Simulation summary

1. WCr2 [Fd-3m]: r²SCAN+rVV10 volume 12.7 Å^3/atom
2. ZrNi2Cu3 [P6/mmm, hexagonal], on the lattice of ZrNi2Zn3: r²SCAN mean nearest-neighbour distance 2.514 Å, avg. NN distance at the Cu site (8 neighbors) 2.457 Å
3. TaCu2 [Fmmm, orthorhombic]: r²SCAN+rVV10 heat of formation 0.11 eV atom⁻¹
4. HfPd5Zn [P4/mmm, tetragonal]: DFT-LDA density of states N(E) averaged over approximately EF ± 0.2 eV 0.548 states/eV per atom
5. Rh2CuSn [P4/mmm]: HSE density of states N(E) averaged over approximately EF ± 0.2 eV 0.319 states/eV per atom, mean carrier speed at the Fermi energy 4.791 10⁵ m/s
6. LuAl2Si2 [P-3m1, trigonal]: PBEsol+D3 computed energy band gap 0.00 eV
7. CsLaS2 [P63/mmc]: r²SCAN volume 32.8 Å^3/atom
8. CaGeF6 [Fm-3m, cubic]: r²SCAN volume 16.6 Å^3/atom
9. rock salt lead selenide: DFT-LDA speed of sound (longitudinal, polycrystalline) 3.437 km s⁻¹, transverse acoustic velocity vT in polycrystalline form 1.935 km s⁻¹, Debye temperature from elastic constants 212.4 K [expt.: longitudinal speed of sound 3200 m/s (300 K, ultrasonic pulse-echo), transverse speed of sound 1760 m/s (NaCl type), Debye temperature 138 K (cubic, single crystal)]
10. InGa2BAs3P [Cm]: HISS computed energy band gap 1.08 eV
11. Ti3Se2 [I4/mmm, tetragonal]: r²SCAN+rVV10 density of states N(E) averaged over approximately EF ± 0.2 eV 0.420 states/eV per atom
12. magnesium telluride (MgTe) [R-3m, rhombohedral], +2% uniaxial strain along [11-20], other dimensions held: rVV10 elastic strain energy 2.079 meV atom⁻¹, σ (uniaxial, tension positive) 0.991 GPa
13. TiBiTe2 [P-6m2, hexagonal]: PBEsol+DMFT long-time d-shell moment in the paramagnet (maximum over sites) 0.406 Bohr magnetons, largest unscreened (instantaneous) d-shell local moment 1.659 Bohr magnetons, mass enhancement m*/m 1.318
14. BeZnSe2 [I-42d]: r²SCAN computed energy band gap 3.16 eV
15. Ti6InGaN2 [Fm-3m, cubic]: HSE (remark: doubtful: the cell and its end members may not have kept one structure) E_mix (ref. Ti3InN and Ti3GaN, both Pm-3m) 8.276 meV atom⁻¹
16. CrAlSe3 [Cmc21, orthorhombic]: r²SCAN+rVV10 (remark: without LO-TO splitting) highest phonon wavenumber at q = 0 (without LO–TO splitting) 416 cm⁻¹